Co2TiSi2 (space group I4/mmm), same cell size and shape as Co2HfSi2 by r²SCAN → mean distance to the nearest neighbour 2.349 Å, mean distance from the Ti site to its 16 nearest neighbours 2.940 Å
In2Al2N3P (space group Pmm2), same cell size and shape as Ga2Al2N3P by r²SCAN → mean distance to the nearest neighbour 1.960 Å, mean distance from the In site to its 3 nearest neighbours 2.083 Å